First-principles data

We ran DFT-PBEsol on cubic boron monoarsenide (space group #216) (+3% isotropic strain within the (001) plane) and found that its hole effective mass (harmonic mean over directions) is 0.211 m₀, its ΔE vs. the undeformed cell is 21.67 meV atom⁻¹ and its mean in-plane stress (negative in compression) is 8.395 GPa.

We ran DFT-PBEsol on CsO3Cl (space group R3m) and found that its hole effective mass (harmonic mean over directions) is 2.986 m₀.

Experiment gives unstrained InP (zincblende, F-43m) a hole mass of 0.6 m_e. We ran PBE+D3 on cubic indium monophosphide (space group #216) ([001] axis strained by -2.25%, remaining dimensions unchanged) and found that its hole effective mass (harmonic mean over directions) is 0.132 m₀, its ΔE vs. the undeformed cell is 3.651 meV atom⁻¹ and its uniaxial stress (+ tensile, − compressive) is -2.023 GPa.

We ran optB88-vdW on boron nitride (space group #187) (-1.5% isotropic strain within the (0001) plane) (remark: doubtful) and found that its hole effective mass (harmonic mean over directions) is 0.913 m₀.

Experimentally, unstrained CdTe (zincblende, F-43m) has a hole mass of 0.66 m_e (77 K). We ran PBEsol+D3(BJ) on zinc blende cadmium(II) telluride (space group #216) (-1.5% uniaxial deformation along [001]) and found that its hole effective mass (harmonic mean over directions) is 0.137 m₀.

When magnesium telluride (space group #36) is calculated with GLLB-SC, the hole effective mass (harmonic mean over directions) is 0.552 m₀.

We ran DFT-PBE on MgZnO2 (space group P-4m2) (-2% biaxial strain in the (100) plane) and found that its hole effective mass (harmonic mean over directions) is 0.768 m₀, its ΔE vs. the undeformed cell is 6.903 meV atom⁻¹ and its mean in-plane stress (negative in compression) is -4.118 GPa.

When β-cristobalite SiO2 (space group I-42d) (+2% uniaxial strain along [001], other dimensions held) is calculated with WC, the hole effective mass (harmonic mean over directions) is 2.950 m₀.